Calculated properties

crystal & space group & system & functional & remark & result \\
\hline
hexagonal NbB$_{2}$ (niobium diboride) & P6/mmm, No. 191 & Mg diffusion via vacancies, on Nb's site, paired with a vacancy of Nb & r2SCAN meta-GGA & - & net Bader charge of the Mg atom in the transition state 1.69 e; m_Mg at the TS 0 μ_B; transition-state relaxation volume 2.5 Å3; closest Mg-B contact in the saddle-point configuration 2.39 Å; closest Mg-Nb contact in the saddle-point configuration 3.06 Å \\
rutile SnO2 & P42/mnm & Co on Sn's site, charge 0, spin 1/2, about D2h symmetry, nucleus: O with 1 Co at 1.93 Å and 2 Sn at 2.08 to 2.09 Å, 1.93 Å from the atom with the most spin, mean of 4 alike & r²SCAN on HSE06 geometries & in a test radical the isotropic part was over 25% off the all-electron value & ¹⁷O A$_{iso}$ -0.05 MHz; axial component of the ¹⁷O hyperfine tensor, (A∥ − A$_{iso}$)/2 5.48 MHz \\
cubic Cu (copper) & Fm$\bar{3}$m, No. 225 & Mo-Mo pair (Mo on Cu's site), 108-site supercell, 2.37 Å apart, on lattice sites 2.53 Å apart, sharing 4 host neighbours & RPBE on rescaled r²SCAN geometries & the same calculation in r2SCAN missed its lab check on indium's pairs in Cu and Ag; the interaction reaches far, so further shells and periodic images may matter & binding energy E$_{b}$ (positive values indicate an attractive interaction) 1.166 eV \\
first intermediate in the aqueous oxidation of the Ge-Ge bond of GeH(GeH3)(OH)-GeH3 (a cluster model of germanium) by H2SO5 & - & 3 further explicit waters, etchant at 1 mol/L, its parts already together, multistep oxidation; at this point: adduct & ωB97M-V/SMD//B3LYP-D4 & - & bond order (Wiberg) of the Ge–Ge linkage to the departing fragment 0.97; intrinsic atomic orbital partial charge on the central germanium atom 0.50 e; IAO partial charge of the leaving germanium atom 0.31 e \\
SnS-type single-layer SnSiSSe (top sublayer Si + S, bottom sublayer Sn + Se) & - & relaxed from a polar start & r²SCAN+rVV10 & not checked against measurements; another form is lower than the polar one & vacuum-aligned VBM at Γ (upper-side vacuum) -5.680 eV; energy of the conduction band bottom at Y with the top-side vacuum level set to zero -4.754 eV \\
reactant complex of the gas-phase ligand exchange NbCp(CO)4 + AlH3 → NbH(CO)4 + AlH2Cp & - & singlet & PBE0-D3(BJ)//ωB97X-D3(BJ) & not checked against measurements & H$_{rel}$ (298 K, separated reactants as zero) -38.4 kJ mol⁻¹ \\
reaction MoCp2Cl2* → MoCp2Cl* + Cl* on Mo(110) & - & - & r²SCAN+rVV10//rev-vdW-DF2 & the same calculation in rev-vdW-DF2 missed its lab check; it probably has a faster way to split; further bonds break past the saddle & E$_{a}$ from the adsorbed reactant 0.28 eV; E$_{a}$,app (from the gas-phase reactant) -3.32 eV \\
TS4 for the aqueous cleavage of the Si-O bond in the SiF$_{3}$-OSiH$_{3}$ cluster model of SiO$_{2}$ by HF & - & 6 further explicit waters, etchant at 1 mol/L, associative path; at this point: Si-O breaks and H transfer & B3LYP-D4/C-PCM & - & d(Si–O) for the bond to the leaving group 2.852 Å; imaginary frequency magnitude 67 cm-1 \\
amorphous Ga-Zn-O with Ga:Zn = 5:1 & - & Ga atom (bonded to 4 O; 3.98 Å from the defect) at an O vacancy (charge 0; the missing O was bonded to 3 Ga; nearest metals Ga at 1.2 Å, Ga at 1.7 Å, Ga at 2.6 Å, Ga at 3.1 Å and Ga at 3.1 Å) & r2SCAN meta-GGA & not checked against measurements; a learned potential made the glass; includes a lasting rearrangement of the glass; with the core hole its sign may differ & initial-state gallium 1s core-electron binding energy minus its mean value in the film without defects -0.06 eV; initial-state Ga 1s core-level binding energy shift relative to the same atom in the defect-free structure 0.10 eV \\
homogeneous gas reaction in which Rh(CH$_{2}$CHCH$_{2}$)$_{3}$ and TiCl$_{4}$ swap ligands to yield Rh(CH$_{2}$CHCH$_{2}$)$_{2}$Cl and Ti(CH$_{2}$CHCH$_{2}$)Cl$_{3}$ & - & - & PW6B95-D3(BJ)//ωB97X-D3(BJ) & not checked against measurements; part of the path wasn't followed, so the barrier may be higher; a lower saddle may exist & ΔH$_{TS}$ (298 K, singlet, step 1 of 2, vs. separated reactants) 41.9 kJ mol⁻¹ \\
dysprosium oxide (Dy2O3) & Ia-3, #206 & dysprosium-site copper, Wyckoff 8a site, 6-fold coordinated by O, mean neighbour distance 2.28 Å & r²SCAN with HSE06 band edges & the carriers may be the host's own; a charge may not be stable; this method missed its lab check & highest thermodynamically stable charge state 2 e \\
[Cu(C$_{6}$H$_{12}$NO$_{4}$)(H$_{2}$O)$_{2}$]+ in aqueous media & - & distorted octahedral, doublet, ligand bound by 2 alcohol OH, 1 amine N and 1 carboxyl O, protonated at coordinated alcohol O ×2; ligand, in any protonation state: bicinate & ωB97M-V/SMD//B3LYP-D4 with no outer waters & - & WBI of the Cu–O bond to the ligand's carboxyl group 0.25; Cu-N(amine) bond order (Wiberg) 0.24; Wiberg bond index between Cu and the ligand's alcohol OH 0.06; lowest Cu–OH2 Wiberg bond index 0.15; WBI_max(Cu–OH₂) 0.16 \\